Simulation summary

At the r2SCAN+rVV10 level, a free-standing (1̄01) slab of monoclinic (P21/c) Hf₀.₅Zr₀.₅O₂ with 4 cation layers (Hf and Zr in alternate planes, bare) (remark: not checked against measurements; the film left that phase as it relaxed, and what it became depends on the search) shows a mean Bader charge of the cations in cation layer 1, counted inward from the surface and averaged over the two faces of 2.60 e and a mean Bader charge of the cations in cation layer 2, counted inward from the surface and averaged over the two faces of 2.65 e.